Simulation summary

Calculations on the (110) face of monoclinic La$_2$YCu$_3$O$_6$ (No. 12) (thickness t = 3.6 Å) with HSE06 yield an IP of 5.00 eV.
Calculations on the (11$\bar{2}$0) face of rhombohedral Ga$_3$B$_2$P$_3$Sb$_2$ (No. 160) (thickness t = 7.5 Å) with vdW-DF2 yield an IP of 5.21 eV.
With PBEsol, we obtain for the (100) face of tetragonal Cd$_4$MnS$_4$Se (No. 82) (thickness t = 9.2 Å) an IP of 5.03 eV.
With r²SCAN, we obtain for the (100) face of tetragonal CsAgCl$_2$ (No. 129) (thickness t = 5.0 Å) an IP of 5.90 eV.